{"compound": "monoclinic ordered Ba₀.₅Sr₀.₅Ca₂P₂", "space_group": "C2/m", "method": "HSE06", "calculated band gap [eV]": 2.25}
{"compound": "WCu2Ag", "space_group": "P4/mmm", "method": "PBEsol", "lowest optical phonon at the zone centre (negative if imaginary) [cm⁻¹]": 87.86, "resistivity from phonons at 300 K (in the basal plane) [μΩ cm]": 8.910, "resistivity from phonons at 300 K (along c) [μΩ cm]": 19.37, "electron-phonon coupling constant λ": 0.319, "electrons' mean free path at 300 K [nm]": 10.23}
{"compound": "beta-gallium nitride", "system": "+3% biaxial strain in the (110) plane", "method": "GFN1-xTB (tight binding)", "energy relative to the unstrained cell [meV/atom]": 13.76, "mean in-plane stress, positive in tension [GPa]": 5.438}
{"compound": "Na2AgTlBr3Cl3", "space_group": "P1", "method": "PBEsol", "bulk modulus [GPa]": 26}
{"compound": "tetragonal lutetium hafnium tantalum oxide LuHfTaO₆", "space_group": "P4₂nm", "method": "MACE-MPA-0+D3(BJ) (machine-learned potential)", "energy of formation [eV/atom]": -3.56}
{"compound": "RbKLi2Se2", "space_group": "P4mm", "system": "+3% biaxial strain in the (110) plane, other dimensions held", "method": "LDA", "calculated smallest direct gap [eV]": 2.267}
{"compound": "trigonal Al₅GaPAs₅", "space_group": "P3m1", "method": "r2SCAN", "hole mass (harmonic mean over directions) [m_e]": 0.297}
{"compound": "tetragonal WInAl₂ intermetallic", "space_group": "I4/mmm", "method": "r2SCAN+SOC", "calculated band gap [eV]": 0.00}